Simulation summary

Within DFT (PBEsol), zinc-blende ZnS (space group F-43m) (+1% uniaxial strain along [001]) is found to have a lowest q = 0 optical phonon frequency ν_opt (minus sign if imaginary) of 278.7 1/cm, an ε∞ (isotropic average) of 6.066, a directionally averaged long-wavelength refractive index of 2.463 and a birefringence (ne − no) of 0.011. In the lab, unstrained ZnS (sphalerite, F-43m) shows a refractive index of 2.368 (visible). In the lab, unstrained ZnS (wurtzite, P63mc) shows a size of the birefringence of 0.02. In the lab, unstrained ZnS (zincblende, F-43m) shows an electronic permittivity of 5. CdNbNi2 (space group P4/mmm) was studied in BEEF-vdW, where its lowest q = 0 optical phonon frequency ν_opt (minus sign if imaginary) equals 102.4 1/cm. BaZnAg3 (space group I4mm) was studied in DFT (r2SCAN), where its lowest q = 0 optical phonon frequency ν_opt (minus sign if imaginary) equals 29.53 1/cm. lithium tetrathiophosphate (space group P4̄3m) was studied in DFT (PBEsol), where its lowest q = 0 optical phonon frequency ν_opt (minus sign if imaginary) equals 105.0 1/cm.